Computed values

At the LAK on r²SCAN geometries level, an O atom (bonded to 3 In and 1 Ga at 1.86 to 2.36 Å) in amorphous InGaZnO4 of low density (5.24 g/cm³) (defect-free, quenched sample 5) (remark: such values missed their lab check; a learned potential made the glass) shows a quadrupole coupling C_Q of ¹⁷O of 2.16 MHz. At the PBEsol on r²SCAN+rVV10 geometries level, Ruddlesden-Popper Sr2HfO4 ((001) film at -2% biaxial strain, space group Pbca, the ideal Ruddlesden-Popper cell's axes a ≤ b) (remark: this method missed its lab check) shows an optical permittivity along a of 4.10, an optical permittivity along b of 4.10 and an optical permittivity along c of 4.12. At the DFT (r2SCAN) level, O_i in 4H-silicon carbide (4H host, defect with charge -2 and trigonal C3v symmetry) (remark: further local modes may be missing) shows a mean distance from O to 4 Si neighbours (for the defect's O) of 1.786 Å and a net spin moment of 0 μB. According to B2GP-PLYP-D3(BJ)//ωB97X-D3(BJ), dissociative electron attachment to gas-phase CuF yielding F⁻ and Cu (remark: not checked against measurements) has a thermochemical threshold energy at 0 K of 0.77 eV. At the a mean-field microkinetic model on r²SCAN+rVV10//rev-vdW-DF2 (worse than guessing on published processes) level, the RuCl4/HCHO thermal ALD process for Ru on Ru(0001) (doses: 10 Pa for 2 s then 100 Pa for 10 s, with 5 s purges) (remark: this model missed its lab check; the precursor may be bound too weakly, as this method favours another spin; no growth of Ru; that may be false, as this functional puts deposition too far uphill) shows a net Ru growth per cycle (100 °C) of 0.00 atoms/nm² and a net Ru growth per cycle (200 °C) of 0.00 atoms/nm². At the harmonic transition-state theory on rev-vdW-DF2 level, the splitting of adsorbed SiBrCl into adsorbed SiCl and one bromine adatom on the silicon-terminated (210) face of HfSi (axis lengths b < c < a) (remark: this method missed its lab check on barriers) shows a log10 of the forward rate constant in s⁻¹ (200 °C) of 11.7, a log10 of the forward rate constant in s⁻¹ (300 °C) of 11.9, a log10 of the forward rate constant in s⁻¹ (400 °C) of 12.0 and a log10 of the backward rate constant in s⁻¹ (300 °C, per site at unit coverages) of 9.9. According to transition-state theory on HSE06-D3(BJ)//r²SCAN+rVV10, the reaction O-H* + RuCpEt(CO)2 → O-RuEt(CO)2* + CpH (RuCpEt(CO)2 = dicarbonyl(cyclopentadienyl)(ethyl)ruthenium) at a full inhibitor layer of (dimethylamino)trimethylsilane (bound by SiMe3(NMe2) + H* → SiC3H9* + C2H7N; 0.7 per nm²) on methylated a-SiO2 (SiOCH model) with 2.8 Si-CH3 and 1.4 OH per nm² (1.45 nm² surface unit cell, gas-phase pressure of 10 Pa) (remark: not checked against measurements; one patch of a glass that a learned potential made; the slab may have a lower form; with estimated vibrations) has a log10 of the net rate per site in s⁻¹, ignoring competing reactions (150 °C) of -14.9, a log10 of the net rate per site in s⁻¹, ignoring competing reactions (250 °C) of -11.9 and a log10 of the net rate per site in s⁻¹, ignoring competing reactions (350 °C) of -10.1. According to r²SCAN+rVV10//rev-vdW-DF2, the reaction Si2H6* → 2 SiH3* on Si-terminated tetragonal MoSi2(112) precovered with 12.1 O per nm² (in-plane cell area 1.24 nm²) (remark: the same calculation in rev-vdW-DF2 missed its lab check on clean surfaces' barriers; the layer has a lower arrangement that the search missed; the surface itself rearranges; the layer rearranges into a lower form than its reference; may include a further rebuilding of the surface; only an estimate, as no saddle converged) has an energy of the transition state relative to the gas-phase reactant of 1.56 eV. According to ωB97M-V/SMD//B3LYP-D4, the process NH3 + SiF2(OH)(OSiH3) → SiF2(OH)(NH2) + SiH3(OH) in the aqueous phase (in pure water, 1 M undissociated molecules, continuum solvation only) (remark: checked against only a few measurements) has a Gibbs energy of reaction at 25 °C of 37.9 kJ/mol and an electronic energy of reaction of 44.1 kJ/mol. According to r²SCAN + a Boltzmann size-effect model, CsCl-type ruthenium monosilicide in Pm-3m (monocrystalline, zero surface specularity, mean over crystallographic orientations) (remark: not checked against measurements; its bulk resistivity comes from a calculation that missed its lab check) has a thin-film resistivity at 295 K (5 nm thick) of 18.5 μΩ cm, a thin-film resistivity at 295 K (10 nm thick) of 12.2 μΩ cm, a thin-film resistivity at 295 K (20 nm thick) of 8.55 μΩ cm and a thin-film resistivity at 295 K (50 nm thick) of 6.04 μΩ cm. According to DD-PBE0 on HSE06 geometries, Mo_i in baddeleyite-type hafnia (charge +1, spin 1/2, about C1 symmetry, nucleus: Mo with 6 O at 2.10 to 2.23 Å and 3 Hf at 2.58 to 2.70 Å, part of the defect and with the most spin) (remark: not checked against measurements) has a quadrupole coupling eQVzz/h of ⁹⁵Mo of 5.12 MHz. According to rev-vdW-DF2 on r²SCAN+rVV10 geometries, lone tin adatom on suspended monolayer 1H-MoSe2 with one Mo and three of its coordinating Se atoms missing, cut from the upper surface (remark: not checked against measurements; the top is a crossing of two electronic states; assumes that the spin changes freely; leaving the opening costs more) has a barrier to pass through the sheet from where it lands (from above) of 0.41 eV and a barrier to pass through the sheet from where it lands (from below) of 0.57 eV. According to PBEsol + harmonic transition-state theory on rescaled r²SCAN geometries and vibrations, N interstitial migration in nickel monosilicide in Pnma (along [100], the fastest diffusion direction, p(NH3) = p(H2) = 1 bar, assuming a dilute solution and no compound formation) (remark: not checked against measurements; one hop wasn't confirmed by a DFT saddle, so a barrier may be higher; reaching this path from the most stable site may cost more) has a log10 of the permeability in atoms/(m s) (100 °C) of -23.7, a log10 of the permeability in atoms/(m s) (400 °C) of -2.9 and a log10 of the permeability in atoms/(m s) (800 °C) of 6.9. According to DFT (r2SCAN), Al-site S at the commensurate Al3Sc(111)/TiN(111) heterointerface, N-terminated on the TiN side (lowest-energy site, one solute atom per 0.87 nm², 1:4 surface unit cell match, twist angle 0°, TiN strain -3.4% and -3.4%) (remark: an idealized interface, with no sites tried inside the TiN) has a shortest S-Al distance from the solute of 2.37 Å, a shortest S-Sc distance from the solute of 2.45 Å, a shortest S-N distance from the solute of 2.77 Å, a Bader charge of the S solute of -1.66 e, a Hirshfeld magnetic moment of the S solute of 0.00 μB and a Voronoi volume of the S solute of 15.0 Å³. At the PBEsol + Landauer transport level, interstitial F at the Σ11 (113)[1-10] symmetric tilt grain boundary in fluorite CoSi2 (2.13 solute atoms per nm²) (remark: the same calculation in r2SCAN missed its lab check on pure metals' clean boundaries; may not be converged) shows a specific resistance added to the clean boundary's of -0.22 fΩ m², a specific resistance of 1.65 fΩ m², a mean electron reflection probability of 57.2 % and a Landauer conductance per area of 0.3461 ×10¹⁵ S/m². At the B2GP-PLYP-D3(BJ)//ωB97X-D3(BJ) level, the gas-phase dissociation SnH2(OMe2) → SnH2 + Me2O (remark: not checked against measurements) shows a bond dissociation energy at 0 K of 0.68 eV. At the one-shot HSE06 on r²SCAN+rVV10 orbitals and geometries level, free-standing Al2O3(-201) (θ parent phase, C2/m, thickness of 8 cation layers) (indexing cell: 11.8 × 2.9 × 5.6 Å, adsorbates: none) (remark: not checked against measurements; the k-mesh can miss a band edge) shows an ionisation energy (mean of both faces) of 8.82 eV, an electron affinity (mean of both faces) of 2.67 eV and a computed band gap (counting any surface states) of 6.16 eV. According to ωB97M-V//ωB97X-D3(BJ), the gas-phase dissociation Bi(NMe2)⁺ → Bi + NMe2⁺ (remark: not checked against measurements; a ground state's spin is unsure; the ion is taken intact, though it has a lower isomer) has a dissociation energy at 0 K of 3.50 eV. At the PBE0-D3(BJ) level, the gas-phase reaction Os(PF3)3 → Os(PF3)2 + PF3 (remark: this method missed its lab check; a ground state's spin is unsure) shows a bond dissociation enthalpy at 298 K of 213.4 kJ/mol and a reaction entropy at 298 K and 1 bar of 167 J/(mol K). At the r²SCAN with a full core hole level, an O atom (neighbours Ga at 1.85 Å (which has 4 O), Zn at 1.96 Å (4 O), Zn at 2.06 Å (4 O), In at 2.27 Å (6 O); 2.86 Å from the defect) at an O vacancy (charge +2; the missing O was bonded to 1 In, 1 Ga and 2 Zn; nearest metals Zn at 2.4 Å, In at 2.4 Å, Zn at 2.6 Å, Ga at 2.8 Å and Ga at 3.6 Å) in non-crystalline In–Ga–Zn oxide with [In]:[Ga]:[Zn] = 1:1:2 (remark: such values missed their lab check; a learned potential made the glass; includes a lasting rearrangement of the glass) shows a shift of the onset of the O K-edge absorption (relative to the same atom without the defect) of -0.11 eV and a shift of the centroid of the O K-edge absorption (relative to the same atom without the defect) of 0.32 eV. At the optB88-vdW on rev-vdW-DF2 geometries level, an ordered monolayer of the sulfonic acid C8H18O3S (R-SO3H → RSO3* + ½ H2, R = octyl) on adsorbate-free W(110) surface (4.04 molecules/nm², 2 per cell) (remark: not checked against measurements) shows a reaction energy per molecule (from the uncoated surface and the gas, negative if favourable) of -3.36 eV. According to r²SCAN+rVV10, Al-doped anatase TiO2 with 1 Al on the Ti sublattice and 1 H at interstitial sites per 16 f.u. (most stable configuration found, fully relaxed cell, P1 symmetry) (remark: not checked against measurements) has a shortest lattice constant of 3.769 Å, a middle lattice constant of 3.775 Å, a longest lattice constant of 9.498 Å, a volume per formula unit of 33.79 Å³ and a largest displacement from an ideal site of 0.37 Å. At the rev-vdW-DF2 level, the Mo(OH)F4* + H* → MoF4* + H2O* step on the (110) surface of Mo (remark: this method missed its lab check; a lower path, on which other bonds change too, may exist) shows an activation barrier from the separately adsorbed reactants of 1.80 eV. At the B2GP-PLYP-D3(BJ)//ωB97X-D3(BJ) level, the gas-phase dissociative electron attachment e⁻ + MoCl4(OEt) → MoCl3(OEt)⁻ + Cl (remark: not checked against measurements) shows a thermochemical threshold energy at 0 K of 0.32 eV. According to RPBE//rev-vdW-DF2, Al(acac)(CH3)2(ads) on Ni(111) (acac: acetylacetonate) (remark: the same calculation in rev-vdW-DF2 missed its lab check; some starts fell apart, so it may be short-lived) has an adsorption energy (negative if bound) of 1.18 eV and a formation energy (against Al(s), CH4(g), H2O(g) and H2(g)) of 6.97 eV. At the r²SCAN+rVV10 level, initially bare NiAl(110), after adsorbing 8.7 N per nm² (0.92 nm² cell) (remark: a rebuilt layer, which a real surface needn't reach; from a provisional projection; r2SCAN+rVV10's magnetism here may be an artefact; this coverage is unstable against its neighbours, or a lower structure was missed) shows a mean N-Ni ICOHP (added N bonded to 2 Al and 2 Ni, with at least one of those over 0.6 Å above it) of -2.51 eV, a mean N-Ni bond order ICOBI (added N bonded to 2 Al and 2 Ni, with at least one of those over 0.6 Å above it) of 0.36, a mean N-Al ICOHP (added N bonded to 2 Al and 2 Ni, with at least one of those over 0.6 Å above it) of -6.61 eV and a mean N-Al bond order ICOBI (added N bonded to 2 Al and 2 Ni, with at least one of those over 0.6 Å above it) of 0.76. According to HSE06 ΔSCF on r²SCAN geometries, Se_N in wurtzite aluminum nitride in P6_3mc (charge +1, atom: Al with 3 N at 1.86 Å and 1 Se at 2.34 Å, 2.3 Å from the defect) (remark: such values missed their lab check, which had only other elements) has a core-level Al 2p binding-energy shift (relative to the perfect crystal) of 0.69 eV. At the r²SCAN-D4/SMD//B3LYP-D4 level, the aqueous cleavage of the Si-N bond of Si(OH)3-NHSiH3 (a cluster model of silicon nitride) by water (helped by NH4⁺) (microsolvated by 3 extra waters, 1 mol/L etchant, associative route) (remark: this method missed its lab check; ωB97M-V's Si-N barriers are far below those from measured etch rates) shows a Gibbs energy barrier at 25 °C (largest rise from the reactants or any minimum reached first) of 56.6 kJ/mol and a log10 of the Eyring rate per bond in s⁻¹ (25 °C, 1 mol/L of etchant) of 2.9. According to LAK on r²SCAN geometries, an O atom (bonded to 1 In, 1 Ga and 2 Zn; 3.41 Å from the defect) at an O vacancy holding two H (charge +2; as one H on metal and a hydroxyl; the missing O was bonded to 1 In, 2 Ga and 1 Zn; nearest metals Zn at 1.8 Å, In at 2.0 Å, Ga at 2.4 Å, Ga at 2.8 Å and Ga at 3.2 Å) in non-crystalline In–Ga–Zn oxide with [In]:[Ga]:[Zn] = 1:2:1 (remark: such values missed their lab check; a learned potential made the glass; includes a lasting rearrangement of the glass) has a quadrupole coupling C_Q of ¹⁷O of 3.16 MHz. At the r²SCAN+rVV10 level, one H2 molecule in amorphous Si4O5N2 (at one cell's lowest site, centred 2.83 Å from the nearest atom of the undisturbed glass, closest contact H to O 2.67 Å, at rest) (remark: a learned potential made the glass) shows a harmonic wavenumber of the guest with the glass held still (highest mode) of 4350 cm-1, a harmonic wavenumber of the guest with the glass held still (2nd highest mode) of 410 cm-1, a harmonic wavenumber of the guest with the glass held still (3rd highest mode) of 360 cm-1, a harmonic wavenumber of the guest with the glass held still (4th highest mode) of 230 cm-1, a harmonic wavenumber of the guest with the glass held still (5th highest mode) of 220 cm-1 and a harmonic wavenumber of the guest with the glass held still (6th highest mode) of 160 cm-1. At the r²SCAN-D4//ωB97X-D3(BJ) level, dissociative electron ionisation of an isolated WFCl4 molecule into WCl4⁺, atomic fluorine and 2 outgoing electrons (remark: not checked against measurements) shows a thermochemical threshold energy at 0 K of 12.46 eV. At the hybrid DFT (HSE06) level, N on O's site in amorphous In-Zn oxide (In:Zn = 2:1) (at an O site originally bonded to Zn at 2.09 Å, In at 2.15 Å, In at 2.17 Å, In at 2.21 Å) (remark: a learned potential made the glass; not checked against measurements, and a related check on crystals missed; a single hole may be bound too weakly; one site in one model) shows an effective correlation energy U of -0.38 eV.